First-principles data

Crystal  Case  Theory  Remark  Newly formed Si–O bond distance in the final state [Å]  Newly formed Cl–Zn bond distance in the final state [Å]
amorphous InGaZnO4 with no terminating surface groups  reaction SiCl4 → SiCl3* + Cl* (dissociative adsorption), 1.16 nm² cell  r2SCAN+rVV10  one patch of a glass that a learned potential made  1.60  2.30